triclinic Dy2CuGe4O12 (P-1)
functional: r2SCAN meta-GGA
remark: 4f moments left out; the magnetic order is undecided
largest atomic moment: 0.71 μB
magnetisation: 0.05 T
lead of parallel spins over the best other order: 0.0 meV per magnetic atom